Computed values

[HSE06-D3(BJ)//r²SCAN+rVV10] clean GaN(112̄0) surface, neutral Sn atom on Ga's site, 1.14 nm² cell (remark: r2SCAN+rVV10 missed its lab check; its electronic state is in doubt; may include the trapping of the dopant's carrier): segregation energy from the fifth atomic layer to the top atomic layer (negative if favourable) = -2.09 eV, segregation energy from the fifth atomic layer to the second atomic layer (negative if favourable) = -0.66 eV, segregation energy from the fifth atomic layer to the third atomic layer (negative if favourable) = -0.51 eV, segregation energy from the fifth atomic layer to the fourth atomic layer (negative if favourable) = -0.17 eV
[ωB97M-V//r²SCAN+rVV10] clean cation-polar (A) InP(111)-2×2 surface, neutral Ga atom on In's site, 1.80 nm² cell (remark: r2SCAN+rVV10 missed its lab check): segregation energy from the fifth atomic layer to the top atomic layer (negative if favourable) = 0.02 eV, segregation energy from the fifth atomic layer to the third atomic layer (negative if favourable) = -0.02 eV